1. hydroxylated (0001) surface of α-Al2O3 with a bridging OH density of 15.3 nm⁻², etch step *Al + *OH + HF(g) + HF(g) → *Al-F + HF(g) + H2O(g) (HF turning OH into H2O, with a second HF as the proton's relay), periodic surface cell, 1.37 nm² in area: HSE06-D3(BJ)//r²SCAN+rVV10 (remark: not checked against measurements; a better way to the gas may need less; a surface atom is also pulled from its site) desorption energy (E_des) of both product molecules 2.08 eV
2. the reaction CHCHCCHCHCHCCH* → CHCCHCHCHCCH* + CH* on Rh(100): rev-vdW-DF2 d_TS(C–C) of the breaking bond 1.66 Å, TS imaginary mode frequency with a frozen slab (absolute value) 352 cm^-1, net atomic Bader charges summed over the adsorbate in the transition state -0.97 e, ZPVE correction to the forward barrier height -0.11 eV
3. (10-10) surface of AlN with one NH2 group bonded to each outermost aluminum and one hydrogen atom to each outermost nitrogen, band of the Al-N stretch of NH2 bonded to Al (mixed with the motion of the slab's own bonds; the lower in wavenumber of 2 such; 5 modes per cell) at the reacting site before the step N-H* + HfCl4 → N-HfCl3* + HCl, computational cell 0.9 nm² in area: rev-vdW-DF2 (remark: not checked against measurements) infrared intensity I_⊥ (per cell, field perpendicular to the surface plane) 0.0 km/mol
4. (101) surface of α-cristobalite SiO2 bearing 2.4 trimethylsiloxy and 2.4 OH groups per square nanometer, intact adsorbed AlMeCl2, 0.61 nm⁻² coverage: r²SCAN on r²SCAN+rVV10 geometries (remark: one of several forms of this termination) vacuum level with the adsorbate relative to that of the adsorbate-free surface 0.40 eV
5. gaseous InHF, name: fluorohydridoindium: binary-encounter-Bethe (BEB) theory on G0W0 levels//ωB97X-D3(BJ) (remark: not checked against measurements) E(σ_max) for electron-impact ionization 94 eV
6. HfO2:(Si,Sn) in the polar Pca2₁ phase, on 3.12% and 3.12% of cation sites respectively, stress-free, single Hf30SiSnO64 special quasirandom structure, lowest-barrier path found without constraints for polarization reversal in 32 formula units: PBEsol (remark: not checked against measurements) ferroelectric switching barrier 36.9 meV per formula unit
7. amorphous In-Ga-Zn oxide (In:Ga:Zn = 3:1:1), O atom (bonded to 1 In and 3 Zn at 1.93 to 2.15 Å), defect-free, quenched sample 6: r²SCAN with semicore states (remark: such values missed their lab check; a learned potential made the glass) ¹⁷O quadrupole coupling C_Q (eQV_zz/h) -1.51 MHz
8. Ir(111) with one fcc-bound O atom per four top-layer Ir atoms (2×2 periodicity), O atom (in C10H10Co2O4; bonded to C; O-C 1.15 Å; one of 2 alike) of reacted dicobalt hexacarbonyl tert-butylacetylene (split into C10H10Co2O4 (on Ir), CO (on Ir and O) and CO2 (with O from the slab, with no bond to the surface)), 0.98 nm⁻² coverage: r²SCAN ΔSCF on r²SCAN+rVV10 geometries (remark: not checked against measurements; other products may be lower) initial-state part of the O 1s shift (relative to O bonded to C in gaseous CCTBA, after adding the adsorbate-free surface's work function) 0.41 eV
9. amorphous gallium-zinc oxide (1:1 Ga:Zn), Zn atom (bonded to 5 O; to 4 O without the defect; 3.48 Å from the defect) at an O vacancy (charge 0; the missing O was bonded to 2 Ga and 1 Zn; nearest metals Zn at 1.5 Å, Ga at 1.6 Å, Ga at 2.5 Å, Zn at 3.0 Å and Ga at 3.3 Å): r2SCAN (remark: such values missed their lab check; a learned potential made the glass) C_Q (e²qQ/h) of ⁶⁷Zn -26.5 MHz, η (EFG) 0.40
10. monoclinic HfO2, titanium incorporated on the hafnium sublattice neighboring hydrogen at an interstitial site (Ti(Hf)–H(i)), μ_tot(q = -1) = 0 μB, μ_tot(q = -2) = 1 μB, q = -1 in a metastable atomic configuration: r2SCAN (remark: one charge is never the lowest (negative U); the pair isn't bound at some charges; the host also self-traps holes; such barriers missed their lab check, and real ones can be far lower) classical activation energy for hole capture at charge -2, from the CC diagram 2.18 eV, Marcus-theory energy barrier to hole capture, initial charge -2 1.77 eV
11. zincblende SiGe, vanadium at an interstitial site, an ordered alloy, charge +1, spin 2, about Td symmetry, nucleus: Ge with 4 Si at 2.40 Å, 6.21 Å from the atom with the most spin, mean of 24 alike: DD-PBE0 on HSE06 geometries (remark: the ground state is unsure; a mean over unlike nuclei or directions) Voronoi spin population of the atom 0.005 electrons
12. rock salt-type AlN:Zn,Ge (25% Zn, 25% Ge, relative to all cations), fully relaxed Al24Zn12Ge12N48 supercell, one special quasi-random structure: LDA (remark: not checked against measurements) a-axis lattice parameter 4.112 Å
13. S substituting for Cu at the Σ9 (221)[1-10] symmetric tilt grain boundary in fcc Cu, one S atom per 0.39 nm² of boundary, pulled along its normal at 0 K with the lateral lattice held, 80-site bicrystal 5.1 Å across at its narrowest with boundaries 12 Å apart: r2SCAN (remark: not checked against measurements; usually a few % past an instability) maximum normal stress in a first-principles tensile test 11.9 GPa
14. Si self-diffusion along the Σ11 (113)[1-10] symmetric tilt grain boundary in diamond-cubic Si, charge 0: r2SCAN (remark: not checked against measurements; not relaxed in its magnetic state) E_f(V_Si) 3.26 eV
15. a-InGaZnO (In:Ga:Zn = 1:4:1), Ga atom (bonded to 4 O at 1.79 to 1.88 Å), pristine structure from quench run 4: LAK on r²SCAN geometries (remark: such values missed their lab check; a learned potential made the glass) C_Q (e²qQ/h) of ⁷¹Ga -19.6 MHz
16. gaseous VCpF, name: (cyclopentadienyl)fluorovanadium: CCSD(T)//ωB97X-D3(BJ) (remark: not checked against measurements; a ground state's spin is unsure; the ion is at best metastable) first VDE of the corresponding monoanion 0.36 eV